DFT results

hybrid DFT (HSE06) run on AlSe (space group I4/mmm) (remark: doubtful: it includes the strain energy of another functional's geometry) finished: ΔE_f = -0.64 eV/atom